Ag4CaAs2 in R-3m was studied in HSE06, where its computed energy band gap equals 0.00 eV. Within r²SCANh, cubic perovskite CsYbCl3 in Pm-3m (+2.4% uniaxial strain along [110]) is found to have a computed energy band gap of 2.22 eV. As measured, AuSn (B8_1, P63/mmc) has a band gap of 0 eV (a metal, no gap). Within LDA, AuSn in Pnma is found to have a computed energy band gap of 0.00 eV. B3N2P in R32 was studied in TPSS, where its computed energy band gap equals 1.77 eV. LiSi2As3 in Imm2 (on the lattice of LiSi2P3) was studied in HSE06, where its computed energy band gap equals 0.40 eV. Within PBEsol, PdNi2InSb in P3m1 (at 7.5 GPa) is found to have a computed energy band gap of 0.00 eV. NbF4 in I4/mmm (+2% uniaxial strain along [100]) was studied in HSE06, where its computed energy band gap equals 0.00 eV. La2NiZn in Amm2 (+1.5% biaxial strain in the (001) plane) was studied in r²SCAN, where its computed energy band gap equals 0.00 eV. Ge3Si5 in R3m (+1.6% uniaxial strain along [0001], other dimensions held) was studied in HSE06, where its computed energy band gap equals 0.96 eV. Within HSE12, Mg4CuGa in I422 is found to have a computed energy band gap of 0.00 eV. Within DSH+SOC, BeCdZn2Se4 in R3m is found to have a computed energy band gap of 2.44 eV. Within PBEsol, Al2Se5 in I4/m (+0.5% biaxial strain in the (001) plane) is found to have a computed energy band gap of 1.66 eV. Within r²SCAN, MgHg4Se2Te3 in R3m (on the lattice of CdHg4Se2Te3) is found to have a computed energy band gap of 0.00 eV. As measured, unstrained MnCo2Si (full-Heusler, Fm-3m) has a band gap of 0 eV (metallic, no gap). Heusler MnCo2Si (-1% biaxial strain in the (001) plane) was studied in r²SCAN, where its computed energy band gap equals 0.00 eV. Pd2Ni4AgAuSn4 in Immm was studied in r²SCAN, where its computed energy band gap equals 0.00 eV. Within PBEsol, Pb5SnSe3Te3 in P3m1 is found to have a computed energy band gap of 0.24 eV. SrPbHf2S2O4 in Cm was studied in PBEsol, where its computed energy band gap equals 2.04 eV. In the lab, Y2O3 (Ia-3) at ambient pressure shows a band gap of 5.8 eV. Within PBEsol, hexagonal Y2O3 in P-3m1 (at 8 GPa) is found to have a computed energy band gap of 4.21 eV. Within optB88-vdW, Sr2SnSiGe in Pm is found to have a computed energy band gap of 0.00 eV. Sr2La2Ag2SeS5 in Cm was studied in HSE06, where its computed energy band gap equals 2.02 eV. Within r²SCAN, TaC2 in P6/mmm (on the lattice of TaB2) is found to have a computed energy band gap of 0.00 eV. Within PBEsol, Sc3Al3PNO6 in Cm is found to have a computed energy band gap of 1.74 eV. NaScS2 in R3m (on the lattice of NaAlS2) was studied in HSE06, where its computed energy band gap equals 2.23 eV. Experiment gives CeCoGe3 (BaNiSn3 type, I4mm) a band gap of 0 eV (a metal, no gap). Within PBEsol, CeCoGe3 in Fmm2 is found to have a computed energy band gap of 0.00 eV. NaLiCuPS4 in I-4 was studied in HSEsol, where its computed energy band gap equals 3.14 eV. Within r²SCAN, Ca6ZrSe8 in Fm-3m (-2.25% biaxial strain in the (001) plane, other dimensions held) is found to have a computed energy band gap of 1.94 eV. Within HSEsol, TlSbTeO6 in P312 is found to have a computed energy band gap of 2.90 eV. HfGaAl in Imma was studied in HISS, where its computed energy band gap equals 0.00 eV. In experiments on unstrained Ti2InC (P63/mmc), the band gap is 0 eV (a metal, no gap). Ti2InC MAX phase (-1.5% uniaxial strain along [0001]) was studied in PBEsol+DMFT, where its computed energy band gap equals 0.00 eV. Na2TlInF6 in R3 (+3% shear strain between [0001] and [11-20]) was studied in r²SCAN+D4, where its computed energy band gap equals 4.44 eV. FrAuS in Cmcm was studied in HSE06, where its computed energy band gap equals 2.24 eV. Within LC-ωPBE, Li2SiSSe2 in Imm2 is found to have a computed energy band gap of 6.33 eV.